| Crystal | Symmetry | Functional | Result |
|---|---|---|---|
| cubic Ba2ScBiO6 | No. 225 | r2SCAN | ΔH_f -2.68 eV/atom |
| Ti6Al2O | Fm-3m | r2SCAN | Voigt–Reuss–Hill shear modulus 64.72 GPa; E_VRH 168.6 GPa; single-crystal elastic constant C11 181.4 GPa; single-crystal elastic constant C12 122.8 GPa; single-crystal elastic constant C44 109.2 GPa; Voigt-Reuss-Hill Poisson ratio ν_VRH 0.303 |